Calculated properties

1. 3C-silicon carbide [No. 216], Bi_Si, 1 out of 27: PBE (remark: doubtful) total spin moment ms of the cell 0.280 Bohr magnetons, largest on-site spin moment 0.004 Bohr magnetons
2. WO3 [Pm-3m], N substituting for O, 16.7% N: WC total spin moment ms of the cell 0.988 Bohr magnetons, largest on-site spin moment 0.253 Bohr magnetons
3. In2ScN3 [Cmc21], neutral In vacancy (site 1 of 2), 24-atom cell: optB86b-vdW total spin moment ms of the cell 3.001 Bohr magnetons, largest on-site spin moment 0.517 Bohr magnetons
4. trigonal AsGa5InP5 [No. 156], Ti_Ga (site 4 of 5), 5% Ti-doped: PBEsol total spin moment ms of the cell 0.997 Bohr magnetons, largest on-site spin moment 0.704 Bohr magnetons
5. tetragonal ordered Mg0.5Zn0.5O [No. 115], Ag_Zn, 1 out of 8: LDA total spin moment ms of the cell 0.999 Bohr magnetons, largest on-site spin moment 0.300 Bohr magnetons
6. PbSiC2 [P3m1], Ga substituting for Si (site 2 of 3), 1 in 9: SCAN (remark: doubtful) total spin moment ms of the cell 0.250 Bohr magnetons, largest on-site spin moment 0.036 Bohr magnetons
7. β-silicon nitride, neutral N_i, 28-site supercell: optB86b-vdW total spin moment ms of the cell 1 Bohr magnetons, largest on-site spin moment 0.466 Bohr magnetons
8. In2Ga2P3As [Cmm2], neutral In vacancy, 32-atom cell: r²SCAN (remark: doubtful: the moment doesn't fit the electron count, so bands are partly filled on this k-mesh) total spin moment ms of the cell 0.679 Bohr magnetons, largest on-site spin moment 0.177 Bohr magnetons
9. monoclinic Mg4O7Zn3 [No. 8], neutral Va_Zn (site 3 of 3), 28-site supercell: PBEsol total spin moment ms of the cell 2 Bohr magnetons, largest on-site spin moment 0.244 Bohr magnetons
10. layered hexagonal AlN [P63/mmc], O substituting for N, 1 in 24: WC (remark: doubtful) total spin moment ms of the cell 0.000 Bohr magnetons, largest on-site spin moment 0.000 Bohr magnetons
11. rhombohedral Cl6SiZn [No. 148], neutral Va_Zn, 32-site supercell: PBE total spin moment ms of the cell 1.996 Bohr magnetons, largest on-site spin moment 0.069 Bohr magnetons
12. rhombohedral ordered MgS0.5Se0.5 [No. 166], N_S, 1 out of 8: PBE+D3 (remark: doubtful: the moment doesn't fit the electron count, so bands are partly filled on this k-mesh) total spin moment ms of the cell 0.554 Bohr magnetons, largest on-site spin moment 0.183 Bohr magnetons
13. Li6MgF8 [Fm-3m], neutral Li vacancy, 30-atom cell: PBEsol total spin moment ms of the cell 1 Bohr magnetons, largest on-site spin moment 0.121 Bohr magnetons
14. cubic Br3ISiSr4 [No. 215], neutral Br_Si, 36-site supercell: revPBE (remark: doubtful) total spin moment ms of the cell 0.003 Bohr magnetons, largest on-site spin moment 0.000 Bohr magnetons
15. orthorhombic ordered Sn0.25Si0.75 [No. 31], neutral Va_Sn, 32-site supercell: r²SCAN (remark: doubtful) total spin moment ms of the cell 0.074 Bohr magnetons
16. ReNCl4 [I4], neutral Cl-on-N antisite, 24-atom cell: r²SCAN+rVV10 (remark: doubtful) total spin moment ms of the cell 2 Bohr magnetons
17. double perovskite Ba2NaO6Os, neutral Va_O, 30-site supercell: WC total spin moment ms of the cell 4.777 Bohr magnetons, largest on-site spin moment 0.978 Bohr magnetons
18. trigonal ordered WS0.25Se1.75 [No. 156], Bi_Se (site 2 of 7), 1 out of 21: PBE+D3(BJ) (remark: doubtful: the moment doesn't fit the electron count, so bands are partly filled on this k-mesh) total spin moment ms of the cell 0.625 Bohr magnetons, largest on-site spin moment 0.102 Bohr magnetons
19. HfO2 [P42/nmc], neutral Hf vacancy, 24-atom cell: optB86b-vdW total spin moment ms of the cell 4 Bohr magnetons, largest on-site spin moment 0.591 Bohr magnetons
20. orthorhombic AlGaMgO4 [No. 74], neutral Va_Ga, 28-site supercell: revPBE total spin moment ms of the cell 3 Bohr magnetons, largest on-site spin moment 0.267 Bohr magnetons
21. ilmenite magnesium metastannate, Al_Sn, 25% Al-doped: r²SCAN+D3(BJ)-ATM total spin moment ms of the cell 1 Bohr magnetons, largest on-site spin moment 0.172 Bohr magnetons
22. YScInN3 [I4mm], Si substituting for N (next to 4 In, 1 Sc and 1 Y), 1 in 15: r²SCAN total spin moment ms of the cell 1 Bohr magnetons, largest on-site spin moment 0.275 Bohr magnetons
23. Ga2NP [P3m1], neutral P vacancy (site 1 of 3), 36-atom cell: PBE (remark: doubtful: the moment doesn't fit the electron count, so bands are partly filled on this k-mesh) total spin moment ms of the cell 0.875 Bohr magnetons, largest on-site spin moment 0.067 Bohr magnetons
24. trigonal Ge2Sc2Te5 [No. 164], neutral H_i, 36-site supercell: rev-vdW-DF2 total spin moment ms of the cell 1 Bohr magnetons, largest on-site spin moment 0.250 Bohr magnetons